DFT results

1. ZrTiC2 [Pmmn], (010) surface, 6.8 Å film: PBEsol ⟨dNN⟩ 2.180 angstrom, geometric slab thickness excluding atomic radii 4.541 angstrom, shortest interatomic distance 2.088 angstrom
2. monoclinic CN3Zr4 [C2/m], (010) surface, 6.4 Å film: PBEsol ⟨dNN⟩ 2.145 angstrom, geometric slab thickness excluding atomic radii 4.710 angstrom, shortest interatomic distance 2.070 angstrom
3. Sc5InN6 [Cmmm], (010) surface, 6.8 Å film: PBE ⟨dNN⟩ 2.216 angstrom, geometric slab thickness excluding atomic radii 4.732 angstrom, shortest interatomic distance 2.177 angstrom
4. orthorhombic AsGeSe [Pnna], free-standing 2D crystal, 1 layer: PBE+D3(BJ) ⟨dNN⟩ 2.409 angstrom, geometric thickness (center to center of the outermost atoms) 3.432 angstrom, a 5.040 angstrom, b-axis lattice constant 10.25 angstrom
5. Co2AlPb2 [P-3m1], (10-10) surface, 10.4 Å film: LDA ⟨dNN⟩ 2.455 angstrom, geometric slab thickness excluding atomic radii 9.077 angstrom, shortest interatomic distance 2.291 angstrom
6. trigonal MoSeTe [P-3m1], free-standing 2D crystal, 1 layer: rev-vdW-DF2 ⟨dNN⟩ 2.608 angstrom, geometric thickness (center to center of the outermost atoms) 3.493 angstrom, a 3.415 angstrom
7. orthorhombic NbO4W [Cmmm], (010) surface, 10.5 Å film: PBEsol ⟨dNN⟩ 1.959 angstrom, geometric slab thickness excluding atomic radii 9.933 angstrom, shortest interatomic distance 1.888 angstrom
8. Zr2VN3 [P-3m1], (10-10) surface, 10.9 Å film: PBEsol (remark: doubtful) ⟨dNN⟩ 2.063 angstrom, geometric slab thickness excluding atomic radii 9.692 angstrom, shortest interatomic distance 1.855 angstrom
9. wurtzite GaSb [P63mc], (11-20) surface, 10.7 Å film: LDA ⟨dNN⟩ 2.599 angstrom, geometric slab thickness excluding atomic radii 8.958 angstrom, shortest interatomic distance 2.575 angstrom
10. trigonal AgCoSb2 [P-3m1], (10-10) surface, 13.9 Å film: LDA ⟨dNN⟩ 2.551 angstrom, geometric slab thickness excluding atomic radii 12.54 angstrom, shortest interatomic distance 2.455 angstrom
11. HfNbN2 [P-6m2], (11-20) surface, 6.1 Å film: PBE ⟨dNN⟩ 2.099 angstrom, geometric slab thickness excluding atomic radii 4.500 angstrom, shortest interatomic distance 2.009 angstrom
12. monoclinic Mg3Pb2Se6Sn [C2/m], (010) surface, 12.4 Å film: r2SCAN ⟨dNN⟩ 2.677 angstrom, geometric slab thickness excluding atomic radii 10.67 angstrom, shortest interatomic distance 2.575 angstrom